Simulation summary

DFT (r2SCAN) predicts that Sr3In2Sn2 [C2/m] has a field gradient Vzz (In) of -2.10 ×10²¹ V/m², a field gradient's asymmetry (In) of 0.80, a quadrupole coupling size (In) of 39.2 MHz, a highest NQR line (In) of 6.19 MHz, a field gradient Vzz (Sn) of 15.4 ×10²¹ V/m² and a field gradient's asymmetry (Sn) of 0.68. r2SCAN+rVV10 predicts that FrZnBi [P-6m2] has a field gradient Vzz (Bi) of -36.6 ×10²¹ V/m², a field gradient's asymmetry (Bi) of 0.00, a quadrupole coupling size (Bi) of 373 MHz and a highest NQR line (Bi) of 62.2 MHz.